First-principles data

Crystal, Space group, System, Functional, Remark, Result
Ga2AlSb3, "Cm, #8", -, PET-OMat-S (machine-learned potential), -, cell volume per atom 30.1 Å³ per atom
SnGe4S3Te2, R3m, -3% uniaxial strain along [1-100], rev-vdW-DF2, -, E_strained − E_unstrained 4.421 meV/atom; uniaxial stress (tension positive) -1.951 GPa
Sb4S3Se3, -, "freestanding sheet, biaxial in-plane strain ε = +1%", HSE, doubtful, electron affinity χ 4.52 eV
MnFeNi6, "P4/mmm, #123", -, r²SCAN, -, electronic DOS in a window of about ±0.2 eV centered on the Fermi energy 0.474 states/eV per atom; spin polarization near the Fermi level -35.87 %; largest single-site spin moment (m_max) 3.599 μ_B
lead metaantimonate (PbSb2O6), "R-3m, #166", under 4.5 GPa pressure, GGA-PBE, -, ΔV/V -3.495 %
Sr2HfPbO6, "P4/mmm, #123", -, DFT-LDA, doubtful: it includes the strain energy of another functional's geometry, formation energy from the elements -2.84 eV/atom
InGaAl2Se6, "R3, #146", +1% axial strain in the [11-20] direction, r2SCAN+D3(BJ), -, computed band gap 0.74 eV
TaTiSi2, "Cmmm, #65", (001) plane strained biaxially by -2%, PET-OMat-S (machine-learned potential), -, frequency of the lowest Γ-point optical mode (negative values denote imaginary frequencies) -45.59 cm^-1